{"formula": "Nb4Mo3Ru7", "sg": "P2/m", "case": "W_{Mo} defect (8-fold site), site fraction 1/6", "xc": "r²SCAN+SOC", "substitution energy [eV]": -0.17}
{"formula": "W3CoNiAl3", "sg": "P-62c", "xc": "LDA", "DOS within ~0.4 eV of E_F [states/eV per atom]": 0.776}